{"compound": "Sr2Pd4In3Ga", "space_group": "P-4m2", "method": "SOGGA", "electronic density of states near the Fermi level (within about 0.4 eV) [states/eV per atom]": 0.498}
{"compound": "GaAl₂P₂As", "space_group": "I4̄m2", "method": "HSE06", "calculated max. energy gap near E_F [eV]": 2.218, "calculated gap between the highest occupied and lowest unoccupied levels [eV]": 2.218}